First-principles data

AgTh₂, film, in (101) orientation,, thickness ≈ 9 Å, Au substituted for the outermost Ag by r2SCAN => work function φ 3.25 eV
SnAl₂PbO₆ [R3] by r2SCAN => lattice parameter a 5.258 Å, lattice parameter c 13.67 Å, volumetric mass density 7.243 g/cm³, mean nearest-neighbor separation 1.965 Å, average bond length from Al to its 6 closest atoms 1.963 Å
Ga₅Sb₄Bi (112̄0) surface [R3m], film 8.9 angstroms in thickness by PBE => computed E_g (direct) 0.647 eV
In₃NPAs [Imm2] by SevenNet-0 (machine-learned potential) => incompressibility 61 GPa
Al₂O₃ (aluminum oxide) [R3̄], (112̄0) face, film 9.6 angstroms in thickness by r2SCAN (remark: doubtful: it includes the strain energy of another functional's geometry) => surface energy per unit area 1.99 J/m2 [observed: Al2O3 (phase not stated): mean surface energy = 0.905 J/m² (face)]
ordered Ta₀.₅Nb₀.₅N [Imm2] by PET-OMAD-S (machine-learned potential) (remark: without LO-TO splitting) => ω_max(Γ) 555 cm-1
CdAl2Se4 [Fd-3m], neutral Cd vacancy, 28-atom cell by LDA (remark: doubtful: the moment doesn't fit the electron count, so bands are partly filled on this k-mesh) => total spin magnetic moment of the cell 1.252 Bohr magnetons, largest local spin magnetic moment μ_spin 0.190 Bohr magnetons
2H-TaS2 [P63/mmc] by PBE+D3(BJ) => lattice parameter a 3.301 Å, lattice parameter c 12.03 Å, volumetric mass density 7.171 g/cm³, mean nearest-neighbor separation 2.467 Å, mean interlayer distance 6.014 Å [observed: a = 3.315 Å (2H), density = 6.86 g/cm³ (hexagonal)]
B2AsSb [R3m], Sn substituting for Sb, 1 in 7 by PET-OMat-S+D3(BJ) (machine-learned potential) => substitution energy 0.51 eV
ordered W₀.₅Mo₀.₅Si₂, film, in (010) orientation,, ~8 Å thick ({001} of the parent tetragonal lattice) by PBEsol => computed E_g 0.00 eV
In₂Cu₂AuNi (112̄0) surface [P3m1], film 6.6 angstroms in thickness by LDA (remark: doubtful: it includes the strain energy of another functional's geometry) => surface energy per unit area 1.43 J/m2
Al₄Ba [I4/mmm], neutral aluminum vacancy (4-fold site), 25-atom host supercell, Ba-rich regime by PBEsol => formation energy E_f 0.96 eV
ordered Cd₀.₅Hg₀.₅S₀.₅Se₀.₅ [R3m] by PET-OMat-S+D3(BJ) (machine-learned potential) => formation energy per atom -0.38 eV per atom
Sc₂O₂Se [I4/mmm], neutral selenium vacancy, periodic cell with 45 atoms by PBE => average outward movement of the atoms coordinating the defect site -0.094 Å, largest host-atom relaxation distance 0.537 Å
TiTaC [Imma] by r2SCAN (remark: doubtful: the average over energy may be far from the value at the Fermi level itself, and can even change the other way) => DOS within ~0.4 eV of E_F 0.589 states/eV per atom
Nb2AlC MAX phase [P63/mmc], Hf substituting for Nb, 1 in 16 by r²SCAN+SOC => DOS within ~0.4 eV of E_F 0.335 states/eV per atom